With RPBE//r2SCAN+rVV10, we obtain for the reaction (O)2Si(SiCl3)Cl* + H2O → (O)2Si(SiCl3)(OH)* + HCl (co-reactant's ligand exchange; following O-H* + Si2Cl6 → O-Si(SiCl3)Cl2* + HCl and then O-H* + O-Si(SiCl3)Cl2* → (O)2Si(SiCl3)Cl* + HCl; the grafted Si is bonded to two O of the surface; SiCl3 = trichlorosilyl) on a-SiO2 (4.1 OH/nm²) (1.45 nm² cell) (remark: r2SCAN+rVV10 missed its lab check on barriers; a higher saddle may lie on the way; one patch of a glass that a learned potential made) an activation barrier (from the adsorbed state) of 0.93 eV, a transition-state energy (relative to the separated reactants) of 0.71 eV and a reverse barrier (from the adsorbed products) of 1.05 eV.